* ordered Al<sub>0.25</sub>In<sub>0.75</sub>N (#221): SevenNet-0 (machine-learned potential) (remark: doubtful: the cell and its end members may not have kept one structure) energy of mixing from InN and AlN in the Fm-3m structure 170.1 meV/atom